{"formula": "a-SiO2 slab with 4.1 surface OH per nm²", "case": "reaction Ru(dmbd)(CO)3 → Ru(dmbd)(CO)2* + CO (Ru(dmbd)(CO)3 = tricarbonyl(2,3-dimethylbutadiene)ruthenium) at a full inhibitor layer of acetic acid (bound by AcOH + OH* → C2H3O2* + H2O; 3.4 per nm²), less one molecule per cell,, slab cell with a surface area of 1.45 nm²", "xc": "optB88-vdW//r2SCAN+rVV10", "remark": "not checked against measurements; one patch of a glass that a learned potential made; the slab has a lower form", "transition-state energy relative to the separated reactants [eV]": 0.72, "transition-state energy relative to the adsorbed state [eV]": 1.69, "ΔE_rxn (separated reactants → adsorbed products) [eV]": 0.68, "energy of the separated products relative to the separated reactants [eV]": 0.93}
{"formula": "Mo(111) with adsorbed MoN", "xc": "r2SCAN+rVV10//rev-vdW-DF2", "remark": "the same calculation in rev-vdW-DF2 missed its lab check", "formation energy, ΔE_form, using solid Mo, NH3 gas and H2 gas as references [eV]": -0.17}
{"formula": "amorphous InGaZnO4 generated with a cooling rate of 3 K/ps", "case": "O atom (neighbours Ga at 1.88 Å (which has 3 O), Ga at 1.89 Å (4 O), In at 2.16 Å (5 O); 2.55 Å from the defect) at interstitial H (charge -1; as H on metal; nearest metals Ga at 1.6 Å, In at 2.1 Å, Zn at 2.6 Å, Zn at 3.2 Å and Zn at 3.3 Å)", "xc": "r2SCAN", "remark": "such values missed their lab check; a learned potential made the glass; usually not the lowest form at this charge; includes a lasting rearrangement of the glass", "¹⁷O C_Q [MHz]": 5.17, "η (EFG)": 0.58}
{"formula": "regular Zn-O bonding site near the all-amorphous interface of Al2O3 on InGaZn4O7", "case": "0.2 Å into the amorphous Al2O3 from interface 1, total charge 0, reaction: among the atoms of Zn-O + HF, a step that breaks Zn-O, O-H, O-Al, Al-O, Al-O, Al-O, Al-O and F-H and forms Ga-O, O-Al, O-Al, O-Al, Al-O, Al-F, Al-O, Al-O, Al-O, Al-F, Al-O and O-H", "xc": "r2SCAN+rVV10", "remark": "one path at one site in one model; a more direct path may be much lower; an end point may not be fully relaxed; more than one step, with one saddle converged; the path dips below its start; not checked against measurements", "forward barrier height [eV]": 0.25}